First-principles data

When a free-standing (101) film of 8 cation layers cut from polar orthorhombic (Pca21) HfO2 (polar axis c, with 2 × (OH⁻ added on the positive face and H⁺ added on the negative face) per 36 Å² cell) is calculated with one-shot HSE06 on r2SCAN+rVV10 orbitals and geometries (remark: not checked against measurements; includes the effect of the field from its faces' net charge), the surface excess energy per unit area relative to the parent crystal and gaseous H2O at 0 K, averaged over both sides is 1.103 J/m², the E_form from bulk monoclinic P21/c and free molecular H2O at 0 K is 385.1 meV per cation and the E(products) − E(reactants) per pair of charges put on the faces when the bare slab takes up H2O is -1.881 eV. When a free-standing (011) film of 8 cation layers cut from polar orthorhombic (Pca21) Hf0.5Zr0.5O2 (polar axis c, Hf and Zr in alternate planes, at +1.5% biaxial strain, bare, faces named by its polarization as cut) is calculated with one-shot HSE06 on r2SCAN+rVV10 orbitals and geometries (remark: not checked against measurements; the film left that phase as it relaxed, and what it became depends on the search), the surface excess energy per unit area, averaged over both sides and referenced to the equally strained crystal is 1.263 J/m² and the energy above the unstrained bulk P21/c phase is 463.3 meV per cation. We ran r2SCAN+rVV10 on a free-standing (101) film of 8 cation layers cut from polar orthorhombic (Pca21) ZrO2 (polar axis c, at +3% biaxial strain, bare) (remark: not checked against measurements; includes the effect of the field from its faces' net charge; it may have no barrier to the lower form; only metastable) and found that its surface excess energy per unit area, averaged over both sides and referenced to the equally strained crystal is 1.875 J/m², its energy above the unstrained bulk P21/c phase is 672.7 meV per cation and its ΔE above the lowest-energy configuration found for the same film is 7 meV per cation.